Simulation summary

At the bond-order (force field) level, Cd₂SeTe (space group P-4m2, No. 115) (-1.6% biaxial strain in the (001) plane) shows a lowest zone-centre optic mode frequency (negative when imaginary) of 78.51 cm⁻¹.
At the PW91 level, Cd₄SSe₂Te (space group P3m1, No. 156) (+1.5% biaxial strain in the (0001) plane, other dimensions held) (remark: doubtful: the gap is so narrow that the bands may be crossed or inverted) shows a theoretical bandgap energy of 0.0 eV.